First-principles data

NaCl$_3$ in Pnma
functional: r2SCAN shifted to the HSE06 gap
index of refraction along a at a wavelength of 589 nm: 2.46
index of refraction for b-polarized light (589 nm): 1.60
refractive index along the c axis at 589 nm: 2.11

Nb$_3$NiC in Cmcm
functional: r2SCAN meta-GGA
volume per atom: 14.2 Å³/atom

Ba$_2$YCr$_3$O$_7$ in Pmmm
functional: r2SCAN+U shifted to the HSE06 gap
RI (long-wavelength limit): 2.38
electronic part of the relative permittivity (ε$_{el}$): 5.67
n at 589 nm: 2.71
optical birefringence (λ → ∞): 0.356
birefringence at 589 nm: 0.971
direct absorption onset at α = 1 μm⁻¹: 1.91 eV

VCrNiPt in Pmmm
functional: r2SCAN meta-GGA
interband ε$_2$ at 0.5 eV: 46
interband ε$_2$ at 0.75 eV: 40
interband ε$_2$ at 1 eV: 43
interband ε$_2$ at 1.25 eV: 38
interband ε$_2$ at 1.5 eV: 31
interband ε$_2$ at 2 eV: 35

BaZn2Sn2 in I4/mmm
functional: r2SCAN meta-GGA
EFG tensor eigenvalue V$_{zz}$ for Ba: 3.76 ×10²¹ V/m²
η of the EFG at Ba: 0.00
magnitude of the Ba quadrupole coupling constant: 21.5 MHz
max. NQR freq. (Ba): 10.7 MHz
EFG tensor eigenvalue V$_{zz}$ for Zn: -2.12 ×10²¹ V/m²
η of the EFG at Zn: 0.00

CaMg3Al8 in P3m1
functional: r2SCAN meta-GGA
ΔE$_f$: -0.09 eV per atom

NbRhIrGa in I$\bar{4}$m2
functional: r2SCAN meta-GGA
NN Nb–Ir separation: 2.73 Å
NN Nb–Rh separation: 2.73 Å
NN Rh–Ga separation: 2.73 Å

La2PtAu3Ga4 in P-4m2
functional: r2SCAN meta-GGA
calculated SOC-corrected band gap: 0.00 eV

VFePt$_2$ in Pmmn
functional: r2SCAN meta-GGA
saturation magnetization: 0.33 T
Fermi-level spin polarization: -3 %

Ca$_2$CuAg in P2$_1$/m
functional: r2SCAN meta-GGA
EFG tensor eigenvalue V$_{zz}$ for Cu: 2.63 ×10²¹ V/m²
η of the EFG at Cu: 0.93
magnitude of the Cu quadrupole coupling constant: 14.0 MHz
max. NQR freq. (Cu): 7.96 MHz
EFG tensor eigenvalue V$_{zz}$ for Ag: -5.28 ×10²¹ V/m²
η of the EFG at Ag: 0.99

Co$_2$RuZnN in P4/mmm
functional: r2SCAN meta-GGA
unscreened free-electron (Drude) plasma energy: 2.71 eV
minimum unscreened ħω_p over polarizations: 2.64 eV
energy of the lowest-lying plasmon: 13.90 eV
−ε′/ε″ (633 nm): 0.17
solar absorptance of an opaque sample: 43 %
VLT (10 nm film): 27 %

Fe$_5$Co$_2$ in I4/mmm
functional: r2SCAN meta-GGA
interband ε$_2$ at 0.5 eV: 53
interband ε$_2$ at 0.75 eV: 34
interband ε$_2$ at 1 eV: 29
interband ε$_2$ at 1.25 eV: 22
interband ε$_2$ at 1.5 eV: 20
interband ε$_2$ at 2 eV: 18